Computed values

crystal & space group & case & functional & mean P–O distance (defect P to 4 O neighbours) [Å] & bond length r(O–O) in the defect center [Å] & net spin magnetic moment [Bohr magnetons] \\
\hline
quartz (SiO$_2$) & P3$_2$21 & (P$_\text{Si}$ + O$_\text{i}$) complex, charge state +1, C1 symmetry & r²SCAN & 1.536 & 1.466 & 0 \\